Simulation summary

PtCuGaIn (F4̄3m, no. 216) by MACE-MPA-0 (machine-learned potential) -> volume 16.3 Å³/atom
CrMoN₂ (P3̄m1, no. 164) by DFT-r2SCAN -> lattice constant a 2.791 Å, lattice constant c 5.381 Å, density 8.048 g/cm³, mean distance to the nearest neighbour 2.069 Å
ordered AgGaS₀.₅Te₁.₅ (P1, no. 1) by PET-OMAD-S (machine-learned potential) -> volume 27.4 Å³/atom
Ga3Al4P6As (R3m) by DFT-HSE06 -> calculated smallest direct gap 2.512 eV
Ag₂CoSiTe₄ (I4̄2m, no. 121), +2.4% biaxial strain in the (001) plane by DFT-r2SCAN -> lattice constant a 6.179 Å, lattice constant c 12.47 Å, density 5.673 g/cm³, mean distance to the nearest neighbour 2.628 Å, shortest distance from Si to its first shell of neighbours 2.570 Å, longest distance from Si to its first shell of neighbours 2.570 Å
PuPt₅ (R3m, no. 160) by DFT-PBEsol -> volume 17.0 Å³/atom
MgInVCl₆ (P312, no. 149) by DFT-r2SCAN -> volume 25.5 Å³/atom
Ir₃Si₂ (P3̄m1, no. 164) by DFT-HSE06 -> density of states within about 0.2 eV of the Fermi level 0.169 states/eV per atom
TaCo2Al5 (I4/mmm), at 6 GPa by vdW-DF3-opt1 -> density of states within about 0.2 eV of the Fermi level 0.180 states/eV per atom
LuBiAl₂O₆ (P4/mmm, no. 123) by DFT-PBEsol -> calculated smallest direct gap 3.052 eV
Ce₂Ni₄InSi₃ (P4̄m2, no. 115) by DFT-r2SCAN -> density of states within about 0.2 eV of the Fermi level 0.947 states/eV per atom
MoCoPt6 (P4/mmm) by r2SCAN-L (remark: not the ground state) -> density of states within about 0.4 eV of the Fermi level 1.061 states/eV per atom, largest spin moment on one atom 2.021 μB